At the r2SCAN+U level, IrFeO2 (space group R-3m) shows a bulk modulus B_0 of 222 GPa.